With PBEsol, we obtain for GaNi₂Si (space group P4/mmm) a DOS near E_F (about ±0.2 eV) of 0.242 states/eV per atom, an average v_F of 7.751 10⁵ m/s, a G_VRH of 50.40 GPa, an aggregate Young's modulus Y (VRH) of 138.1 GPa, an elastic stiffness c11 of 225.6 GPa and an elastic stiffness c12 of 165.7 GPa. With r2SCAN, we obtain for HfFe₄Si₃ (space group P4/mmm) (-3% isotropic strain within the (001) plane) (remark: doubtful: the average over energy may be far from the value at the Fermi level itself, and can even change the other way) a DOS near E_F (about ±0.2 eV) of 0.301 states/eV per atom. With r2SCAN, we obtain for Mo₆N (space group P3̄1m) an atomic volume of 14 Å³ per atom. Calculations on AlGaIn₂As₃P (space group Cm) with rev-vdW-DF2 yield a theoretical band-gap energy of 0.4 eV. With WC, we obtain for CdAgPO₄ (space group I4̄) an atomic volume of 16 Å³ per atom. Calculations on FeCoB2 (space group Imm2) (on the lattice of FeRuB2) with LDA yield a DOS near E_F (about ±0.2 eV) of 0.707 states/eV per atom, an average v_F of 2.168 10⁵ m/s and a largest atomic spin magnetic moment of 0.000 Bohr magnetons. Calculations on L10 PtV with HSE06 yield a DOS near E_F (about ±0.2 eV) of 0.419 states/eV per atom and an average v_F of 7.032 10⁵ m/s. Calculations on MgCdZn2O4 (space group R3m) with HSE06 yield a theoretical smallest direct gap of 2.004 eV and a hole effective mass m_h* harmonically averaged over directions of 1.035 m_0.